Formula & Symmetry & Case & Theory & Remark & Result \\
\hline
ordered Hf$_{0.5}$Zr$_{0.5}$O$_{2}$ & Pc & F dopant on an O site, polar orthorhombic phase, Hf and Zr in alternate (001) planes, charge 0, spin 1/2, on the O site with 1 Hf and 2 Zr at a mean 2.11 Å, about C1 symmetry, nucleus: O with 2 Hf at 2.13 to 2.18 Å and 2 Zr at 2.14 to 2.18 Å, 2.18 Å from the atom with the most spin & DFT-HSE06 & - & isotropic ¹⁷O hyperfine coupling a -1.69 MHz; axial ¹⁷O hyperfine coupling b (A∥ = a + 2b) -6.50 MHz; quadrupole coupling eQVzz/h of ¹⁷O -0.79 MHz; field-gradient asymmetry η 0.64; net spin on the atom (in its Voronoi cell) 0.078 electrons; net p spin on the atom (in its PAW sphere) 0.019 electrons \\
glassy HfO$_{2}$ & - & reaction Hf-O + H2O → Hf-OH + H-O of one molecule with one Hf-O bond, a single typical 2.48 Å bond between the attacked Hf (bound to 7 O) and the leaving O (bound to 3 Hf, angles to the bond 96° and 138°) & r2SCAN on r2SCAN+rVV10 geometries & barely checked against measurements; a learned potential made the glass; other bonds change too; probably about 0.2 eV too low, to judge by coupled cluster on molecules; the search is unsure in glasses with a metal; includes the molecule's move from another atom, where it may react more easily; next to no barrier is left with zero-point energy & activation barrier (from the molecule's lowest state beside the bond) 0.02 eV \\